Calculated properties

HSE06+D3(BJ) run on Sb2SSeI2 in #6, 2D form, 3-layer-thick film finished: calculated smallest direct gap = 1.744 eV, hole mass (harmonic mean over directions) = 1.100 m_e